ωB97X-D3(BJ) run on homogeneous gas-phase step Rh(Me-amd)(CO)2 + NH2 ⟶ Rh(CH3NC(CH3)NCH2)(CO)2 + NH3, with Me-amd = N,N'-dimethylacetamidinate, Me-amd: N,N'-dimethylacetamidinate finished: reaction entropy at 298 K and 1 bar = -8.7 J/(mol K), zero-point contribution to the reaction enthalpy = 7.4 kJ/mol
PBE0-D3(BJ) run on gas-phase reaction Ti(tBu)(OMe)3 → Ti(OMe)3 + tBu finished: reaction entropy at 298 K and 1 bar = 209 J/(mol K)
PBE0-D3(BJ) run on the gas-phase reaction Sc(OMe)3 → Sc(OMe)2 + OMe (remark: not checked against measurements) finished: reaction entropy at 298 K and 1 bar = 160 J/(mol K)
ωB97X-D3(BJ) run on gas-phase oxidative addition MoHCp(CO)2 + H2O → MoH2Cp(OH)(CO)2 finished: reaction entropy at 298 K and 1 bar = -151.9 J/(mol K), zero-point contribution to the reaction enthalpy = 2.8 kJ/mol
ωB97X-D3(BJ) run on gas-phase oxidative addition of HF to Rh(Me-amd)(CO)2 to give RhH(Me-amd)F(CO)2, Me-amd: N,N'-dimethylacetamidinate (remark: a species has a lower, rearranged form) finished: reaction entropy at 298 K and 1 bar = -145.7 J/(mol K), zero-point contribution to the reaction enthalpy = 5.6 kJ/mol
ωB97X-D3(BJ) (ωB97X-V for some structures) run on formation of Ru(SiH2Cl)Cl3(CO)2 from RuCl2(CO)2 and SiH2Cl2 by gas-phase oxidative addition (remark: a species has a lower, rearranged form; a species is a high-lying triplet, not what would really form) finished: reaction entropy at 298 K and 1 bar = -135.2 J/(mol K), zero-point contribution to the reaction enthalpy = -4.2 kJ/mol
ωB97X-D3(BJ) run on the gas-phase insertion Ta(CH3)3Cl2 + SiCl2 → Ta(SiCl3)(CH3)3Cl finished: reaction entropy at 298 K and 1 bar = -180.8 J/(mol K), zero-point contribution to the reaction enthalpy = 4.3 kJ/mol
ωB97X-D3(BJ) run on addition reaction CrO2Cl2 + BCl3 → CrO(BCl2O)Cl3 in the gas phase finished: reaction entropy at 298 K and 1 bar = -156.2 J/(mol K), zero-point contribution to the reaction enthalpy = 2.6 kJ/mol
ωB97X-D3(BJ) (ωB97X-V for some structures) run on the gas-phase ligand exchange W(CH3)6 + SiH3N(CH3)2 → W(N(CH3)2)(CH3)5 + SiH3CH3 finished: reaction entropy at 298 K and 1 bar = -21.1 J/(mol K), zero-point contribution to the reaction enthalpy = -0.6 kJ/mol
ωB97X-D3(BJ) run on homogeneous gas reaction in which TaH2I3 and BH3 swap ligands to yield TaH3I2 and BH2I finished: reaction entropy at 298 K and 1 bar = 36.0 J/(mol K), zero-point contribution to the reaction enthalpy = -3.0 kJ/mol
ωB97X-D3(BJ) run on gas-phase ligand exchange Ru(acac)2(CO)2 + AlH3 → RuH(acac)(CO)2 + AlH2(acac), acac: acetylacetonate finished: reaction entropy at 298 K and 1 bar = 37.2 J/(mol K), zero-point contribution to the reaction enthalpy = 9.6 kJ/mol
ωB97X-D3(BJ) run on gas-phase abstraction Ti(CH3CH(CH3)O)4 + H → Ti(CH3CH(CH2)O)(CH3CH(CH3)O)3 + H2 finished: reaction entropy at 298 K and 1 bar = 24.7 J/(mol K), zero-point contribution to the reaction enthalpy = -12.6 kJ/mol